Simulation summary

[DFT-r2SCAN] ZrAsH (P-6m2): r2SCAN λep at a hole doping of 0.05 h⁺/atom = 0.326, r2SCAN ωln for hole doping of 0.05 per atom = 27.4 meV, Tc (anisotropic, r2SCAN, 0.05 holes/atom) = 0.4 K, superconducting critical temperature Tc at a hole concentration of 0.05 per atom in r2SCAN = 0.3 K
[DFT-r2SCAN] Ag2CdGeTe3S (Cm): r2SCAN λep at a hole doping of 0.05 h⁺/atom = 0.221, r2SCAN ωln for hole doping of 0.05 per atom = 6.3 meV, Tc (anisotropic, r2SCAN, 0.05 holes/atom) = 0.0 K, superconducting critical temperature Tc at a hole concentration of 0.05 per atom in r2SCAN = 0.0 K
[DFT-r2SCAN] BaAg2SnS4 (I222): r2SCAN λep at a hole doping of 0.05 h⁺/atom = 0.218, r2SCAN ωln for hole doping of 0.05 per atom = 10.9 meV, Tc (anisotropic, r2SCAN, 0.05 holes/atom) = 0.0 K, superconducting critical temperature Tc at a hole concentration of 0.05 per atom in r2SCAN = 0.0 K
[DFT-r2SCAN] AlSb (aluminium antimonide): r2SCAN λep at a hole doping of 0.05 h⁺/atom = 0.254, r2SCAN ωln for hole doping of 0.05 per atom = 16.3 meV, Tc (anisotropic, r2SCAN, 0.05 holes/atom) = 0.0 K, superconducting critical temperature Tc at a hole concentration of 0.05 per atom in r2SCAN = 0.0 K
[DFT-r2SCAN] Rb2HgSnTe4 (I-42m): r2SCAN λep at a hole doping of 0.05 h⁺/atom = 0.244, r2SCAN ωln for hole doping of 0.05 per atom = 5.4 meV, Tc (anisotropic, r2SCAN, 0.05 holes/atom) = 0.0 K, superconducting critical temperature Tc at a hole concentration of 0.05 per atom in r2SCAN = 0.0 K
[DFT-r2SCAN] Cu2HgSnSe2S2 (C2): r2SCAN λep at a hole doping of 0.05 h⁺/atom = 0.119, r2SCAN ωln for hole doping of 0.05 per atom = 10.1 meV, Tc (anisotropic, r2SCAN, 0.05 holes/atom) = 0.0 K, superconducting critical temperature Tc at a hole concentration of 0.05 per atom in r2SCAN = 0.0 K
[DFT-r2SCAN] Cu2SiTe3 (Cc): r2SCAN λep at a hole doping of 0.05 h⁺/atom = 0.146, r2SCAN ωln for hole doping of 0.05 per atom = 10.8 meV, Tc (anisotropic, r2SCAN, 0.05 holes/atom) = 0.0 K, superconducting critical temperature Tc at a hole concentration of 0.05 per atom in r2SCAN = 0.0 K
[DFT-r2SCAN] orthorhombic GeS (Pnma): r2SCAN λep at a hole doping of 0.05 h⁺/atom = 0.78, r2SCAN ωln for hole doping of 0.05 per atom = 13.8 meV, Tc (anisotropic, r2SCAN, 0.05 holes/atom) = 7.0 K, superconducting critical temperature Tc at a hole concentration of 0.05 per atom in r2SCAN = 6.6 K